Experimentally, unstrained AlSb (F-43m) has a band gap of 1.58 eV (indirect). With HSE06@PBE, we obtain for cubic aluminum antimonide (uniaxial strain ∥ [111]: -2%) a computed band gap of 1.50 eV.

With HSE06, we obtain for CrAlO2Cl2 (Pmm2, No. 25) (uniaxial strain ∥ [010]: +1.5%) a computed band gap of 3.73 eV.

With GW (G0W0 from LDA), we obtain for RbNaHI (P4mm, No. 99) (+2% strain along the [001] axis, no transverse cell relaxation) a computed band gap of 5.30 eV.

With optB88-vdW, we obtain for In3GaTe2Se2 (F222, No. 22) (remark: doubtful: the gap is so narrow that the bands may be crossed or inverted) a computed band gap of 0.04 eV.

Calculations on Cu4NH (P-43m, No. 215) with PBE+D3 yield a computed band gap of 0.00 eV.

Calculations on Al5InAs6 (Cm, No. 8) (at the lattice parameters of InGa5As6) with r2SCAN yield a computed band gap of 1.78 eV.

Calculations on CuGaCl4 (P2/m, No. 10) with optB88-vdW yield a computed band gap of 0.65 eV.

With LDA, we obtain for a 2D sheet of ZrBr2 (zirconium dibromide) a computed band gap of 0.58 eV.

Experimentally, unstrained Al2O3 (sapphire, R-3c) has a band gap of 8.86 eV (perpendicular orientation). With LDA, we obtain for corundum (aluminum oxide) (-2.4% (0001) biaxial strain) a computed band gap of 6.73 eV.

When Bi2SeTe2 (R-3m) is measured, the band gap is 0.3 eV. With HSE06@PBE, we obtain for Bi2SeTe2 (R3m, No. 160) a computed band gap of 0.75 eV.

With revPBE, we obtain for CaMn2As2 (P-3m1, No. 164) (+2% (0001) biaxial strain) a computed band gap of 0.00 eV.

Calculations on Zn2SSe (P3m1, No. 156) with HSE06@PBE yield a computed band gap of 2.78 eV.

With PBEsol, we obtain for Fe4Co5Pt (Cmmm) (+1% uniaxial strain along [001]) a computed band gap of 0.00 eV.

Experimentally, Al0.5In0.5N (alloy, wurtzite, P63mc) has an optical gap of 2.56 eV (film, sputtered on sapphire, degenerate n-type 10^20-10^21 cm-3, Burstein-Moss shifted). Calculations on InAlN2 (P3m1, No. 156) (P3m1 site ordering, fraction of unlike pairs = 25%) with HSE06 yield a computed band gap of 1.63 eV.

With PBEsol+D3(BJ)-ATM, we obtain for In2PAs (P-4m2, No. 115) a computed band gap of 0.20 eV.

With HSE06@PBE, we obtain for CdHgS2 (P3m1, No. 156) (-2.4% (10-10) biaxial strain) a computed band gap of 1.13 eV.

Calculations on NbSnTe4 (P3m1, No. 156) (+1.5% (0001) biaxial strain) with vdW-DF-cx yield a computed band gap of 0.00 eV.

With PBE0@PBE, we obtain for K2SbNbO6 (Pmm2) (-3% biaxial strain in the (100) plane, other dimensions held) a computed band gap of 3.83 eV.

Calculations on a sheet of YInNb2S4Se4 with PW91 yield a computed band gap of 0.00 eV.

Calculations on a sheet of WMoO6 (+2% biaxial strain in its plane) with HSE06 yield a computed band gap of 2.85 eV.

Calculations on vacancy-ordered double perovskite Rb2SnBr6 (Fm-3m) with GW (G0W0 from PBE) yield a computed band gap of 3.06 eV.

Calculations on PdAuBi8 (C222) (-3% biaxial strain in the (100) plane) with TPSS yield a computed band gap of 0.00 eV.

With PBEsol, we obtain for GaSc4N5 (I4/m, No. 87) a computed band gap of 0.51 eV.

In experiments on unstrained CsPbBr2Cl (phase not stated), the band gap is 2.57 eV (polycrystal). Calculations on CsPbBr2Cl (P4/mmm, No. 123) ((110) plane strained biaxially by +2%, remaining dimensions unchanged) with HSE06 yield a computed band gap of 2.10 eV.